{"compound": "silicon", "space_group": "No. 227", "system": "Mo_i at the core of the undissociated screw dislocation, Burgers vector 1/2⟨110⟩, line along ⟨110⟩, core structure: glide set, reconstructed with a double period, one defect per 15.4 Å of line", "method": "HSE06 on r2SCAN geometries", "remark": "the same calculation in r2SCAN missed its lab check", "defect–dislocation binding energy for q = 0, positive for attraction [eV]": 0.73}